First-principles data

At the PBEsol level, the {100}-microfaceted close-packed step (A step) on the (111) surface of Pt (Fm-3m, No. 225) (vicinal model: unreconstructed (335), single-height steps, terrace width = 8.8 Å) (remark: the same calculation in r2SCAN+rVV10 missed its lab check) shows a step formation energy E_step per unit cell along the step of 383 meV and a formation energy per unit length of step edge of 138.2 meV/Å.
At the PBEsol level, the step along [011] on the (100) surface of Ni (Fm-3m) (unreconstructed, one layer high, from the vicinal (11 -1 1) surface with terraces 13.5 Å wide) (remark: the same calculation in r2SCAN+rVV10 missed its lab check) shows a step formation energy E_step per unit cell along the step of 210 meV and a formation energy per unit length of step edge of 85.7 meV/Å.
At the r2SCAN+rVV10 on rescaled PBEsol geometries level, the close-packed steps (A and B in turn) on the (0001) surface of Co (P63/mmc) (unreconstructed, one layer high, from the vicinal (0 1 -1 10) surface with terraces 10.6 Å wide, mean of two alternating steps) (remark: this method missed its lab check) shows a step formation energy E_step per unit cell along the step of 482 meV and a formation energy per unit length of step edge of 195.7 meV/Å.